compound, space group, system, functional, remark, specific surface energy [J/m²]
HfNb2N, P4/nmm, "(101) surface, 9.3 Å film", PBEsol, -, 2.59
YF3, P-3c1, "(0001) surface, 6.9 Å film", r2SCAN+SOC, -, 0.64
HfTi2N, Cmmm, "(100) surface, 11.4 Å film", PBEsol, -, 2.14
Pb4Cd2Se5Te, P-3m1, "(10-10) surface, 7.4 Å film", PBEsol, -, 0.45
Ba2Ag, No. 164, "(10-10)-oriented surface, 8.2 Å film", SevenNet-l3i5 (machine-learned potential), -, 0.19
Ag2Cu2In, R-3m, "(10-11) surface, 10.0 Å film", PBEsol, -, 0.63
KNa2P, Fm-3m, "(110) surface, 7.6 Å film", LAK, doubtful: it includes the strain energy of another functional's geometry, 0.50
SrLa7, No. 71, "(010)-oriented surface, 11.4 Å film", HSE06, doubtful: it includes the strain energy of another functional's geometry, 0.73
AuAg8, I4/mmm, "(110) surface, 12.2 Å film", EAM (force field), -, 0.91
TiV2Ir, No. 216, "(110)-oriented surface, 6.4 Å film", r2SCAN+D3(BJ)-ATM+SOC, doubtful: it includes the strain energy of another functional's geometry, 3.09
VMo, No. 221, "(110)-oriented surface, 10.7 Å film", r2SCAN+rVV10, doubtful: it includes the strain energy of another functional's geometry, 3.18
CaMgZn2Al, No. 119, "(100)-oriented surface, 12.6 Å film", SevenNet-l3i5 (machine-learned potential), -, 0.69